Computed values

At the SevenNet-0 (machine-learned potential) level, BaCdFP [P4/nmm] shows a lowest zone-centre optic mode frequency (negative when imaginary) of 45.92 1/cm.
According to rVV10, C10H6As4O4 [Fmmm] has an E_f of -0.15 eV atom⁻¹.